[r2SCAN meta-GGA] trigonal RaOs₂O₆ (radium osmium oxide) (P3̄1m): formation energy = -1.64 eV/atom